{"compound": "trigonal Ge6SSe4Te", "space_group": "P3m1", "system": "neutral antisite S on the Se sublattice (S_{Se}) (site 1 of 4), 36-atom supercell", "method": "HSE06 hybrid DFT", "calculated largest gap near EF [eV]": 0.491, "calculated energy gap between occupied and unoccupied states [eV]": 0.491}
{"compound": "SrCu2O3", "space_group": "Cmmm", "system": "F substituting for O (3-fold site), 1 in 18", "method": "r2SCAN+rVV10", "density of states within about 0.4 eV of the Fermi energy [states/eV per atom]": 0.305}
{"compound": "monoclinic AgGaSTe", "space_group": "Cc", "system": "(010)-oriented surface, 8.4 Å thick", "method": "r2SCAN meta-GGA", "electron affinity (EA) [eV]": 3.84}
{"compound": "orthorhombic Sr2ZnS3", "space_group": "Pnma", "system": "Cd dopant on a Zn site (Cd_{Zn}), substituted fraction x = 1/8", "method": "r2SCAN meta-GGA", "unit-cell parameter a [Å]": 8.502, "b [Å]": 4.087, "c-axis length [Å]": 16.49, "average distance from the dopant site to its 4 nearest neighbors [Å]": 2.514, "lattice volume change on a per-atom basis [%]": 0.915}
{"compound": "tetragonal La4YSe5", "space_group": "I4/mmm", "method": "vdW-DF2", "density of states within about 0.2 eV of the Fermi energy [states/eV per atom]": 0.681}
{"compound": "monoclinic Sr2PbS3", "space_group": "C2/c", "method": "HSE06 hybrid DFT", "calculated energy gap [eV]": 3.27}
{"compound": "hexagonal HfPtAl", "space_group": "P-62c", "system": "neutral Pt-site vacancy (V_{Pt}) (10-fold site), 36-atom supercell", "method": "rMS-RPBEl", "density of states within about 0.4 eV of the Fermi energy [states/eV per atom]": 0.435}
{"compound": "Ni3Sn-type Ti3In", "system": "Ge dopant on a Ti site (Ge_{Ti}), substituted fraction x = 1/18", "method": "r2SCAN meta-GGA", "unit-cell parameter a [Å]": 5.920, "c-axis length [Å]": 4.771, "average distance from the dopant site to its 12 nearest neighbors [Å]": 2.917, "lattice volume change on a per-atom basis [%]": -0.398}
{"compound": "monoclinic ordered Sn0.5Ge2.5C", "space_group": "Cm", "system": "P dopant on a C site (P_{C}) (next to 4 Ge), substituted fraction x = 1/8", "method": "OFR2", "remark": "doubtful: it includes the strain energy of another functional's geometry", "substitutional energy [eV]": -1.44}
{"compound": "tetragonal AgIn4", "space_group": "I4/mmm", "method": "DFT (PBEsol)", "K0 [GPa]": 52}
{"compound": "rhombohedral MgHf2Rh4Zn", "space_group": "R-3m", "system": "neutral antisite Rh on the Zn sublattice (Rh_{Zn}), 32-atom simulation cell, with respect to the elemental phases", "method": "r2SCAN meta-GGA", "ΔEf [eV]": 1.55}
{"compound": "monoclinic La3IrPt2", "space_group": "C2/m", "method": "GAM", "remark": "doubtful: it includes the strain energy of another functional's geometry", "E_f [eV/atom]": -0.62}